## rhombohedral TiHf<sub>3</sub>C<sub>3</sub>N (space group No. 160), neutral carbon vacancy (V<sub>C</sub>) (site 2 of 3), 32-site supercell, all Δμ = 0 relative to the elemental phases
SevenNet-0 (machine-learned potential) results
energy of formation: 1.38 eV

## C49 titanium disilicide(001) surface, film 5.3 angstroms in thickness
DFT-PBE results
remark: doubtful: it includes the strain energy of another functional's geometry
surface energy: 1.65 J/m2

## cubic diiridium phosphide(111) surface (space group No. 225), film 9.7 angstroms in thickness
DFT-PBE results
surface energy: 1.83 J/m2

## monoclinic Hf<sub>3</sub>SSe<sub>5</sub> (space group No. 8)
PBE+D3(BJ) results
remark: doubtful
CBM effective mass: 0.43 m_0

## trigonal Hf<sub>2</sub>Zr<sub>2</sub>CN<sub>3</sub> (space group No. 164), neutral zirconium vacancy (V<sub>Zr</sub>), 32-site supercell, all Δμ = 0 relative to the elemental phases
DFT-PBE results
remark: doubtful: it includes the strain energy of another functional's geometry
energy of formation: 4.50 eV

## monoclinic hafnium tantalum niobium carbide Hf<sub>2</sub>Ta<sub>3</sub>NbC<sub>6</sub> (space group No. 6), neutral hafnium vacancy (V<sub>Hf</sub>) (site 2 of 2), simulation box of 24 atoms
vdW-DF2 results
mean density of states in a window of roughly ±0.4 eV centred on E<sub>F</sub>: 0.267 states/eV per atom

## trigonal magnesium zinc oxide MgZnO<sub>2</sub> (space group No. 156), gallium dopant on a zinc site (Ga<sub>Zn</sub>) (site 2 of 2), 1 of 8 replaced
optB88-vdW+U results
computed maximum gap around the Fermi energy: 2.157 eV
computed energy gap between occupied and unoccupied states: 0.000 eV
measured: Mg0.5Zn0.5O (alloy): band gap 4.5 eV (film, metastable solid solution)

## orthorhombic Hg<sub>2</sub>Zn<sub>3</sub>S<sub>4</sub>Se (space group No. 44)
PET-OMAD-S (machine-learned potential) results
remark: without LO-TO splitting
ω<sub>max</sub>(Γ): 302 cm-1